{"compound": "Pd5Te6", "space_group": "C2/m", "method": "DFT-r2SCAN", "elastic constant (C46) [GPa]": 15.6}
{"compound": "Sr3Au2As4", "space_group": "C2/m", "method": "r2SCAN+rVV10", "elastic constant (C44) [GPa]": 14.6, "elastic constant (C55) [GPa]": 35.5, "elastic constant (C66) [GPa]": 19.3, "elastic constant (C15) [GPa]": -2.6, "elastic constant (C25) [GPa]": -18.7, "elastic constant (C35) [GPa]": -10.1}